A gain peak (mostly the antisymmetric C-H stretch of CH3 bonded to N; the lower in wavenumber of 2 such) in the infrared difference spectrum (after less before, reacting groups only, field normal to the surface, 20 cm-1 line width) of the step Al-O-H* + Hf(NMe2)4 → Al-O-Hf(NMe2)3* + HNMe2 (earlier: AlMe3 monomer binds at O-H and loses Me as CH4, then H2O replaces the grafted group's Me with OH, releasing CH4 (twice)) on (101) surface of α-cristobalite SiO$_2$ with 4.9 Q³ silanols/nm² (1.6 nm² surface cell) was studied in r2SCAN+rVV10 (remark: not checked against measurements; the product may have lower forms), where its height-matched single-line IR intensity gained per simulation cell equals 56 km/mol. A gain peak (mostly the umbrella of CH3 bonded to Pt) in the infrared difference spectrum (after less before, reacting groups only, field normal to the surface, 20 cm-1 line width) of the step Pt(MeCp)Me3 → C9H15Pt* + H* (Pt(MeCp)Me3 dissociates at a C-H bond of the ring's methyl) on Ru(0001) (clean) (1.0 nm² surface cell) was studied in r2SCAN+rVV10 (remark: not checked against measurements; the product may have lower forms), where its height-matched single-line IR intensity gained per simulation cell equals 28 km/mol.